With r2SCAN+rVV10, we obtain for an unsupported (100) nanosheet comprising 6 cationic layers of m-ZrO2 (P21/c) (2 HF adsorbed on each surface per 28 Å² cell) (remark: not checked against measurements) a surface stress along the cell's 5.23 Å edge (positive if tensile) of -0.56 N/m, a surface stress perpendicular to the cell's 5.23 Å edge (positive if tensile) of 1.06 N/m and a magnitude of the shear surface stress along the cell's 5.23 Å edge of 0.00 N/m.